DFT results

r²SCAN predicts that an interstitial He atom in Al3Ag2Y3 (space group #63) has a change in total magnetic moment of the cell on adding one He atom of 0.00 μB. r²SCAN predicts that interstitial He in Y3Ni2Ge3 (space group Cmcm) has a change in total magnetic moment of the cell on adding one He atom of 0.00 μB. r²SCAN predicts that an interstitial He atom in Sc3PS2 (space group #71) has a change in total magnetic moment of the cell on adding one He atom of 0.00 μB.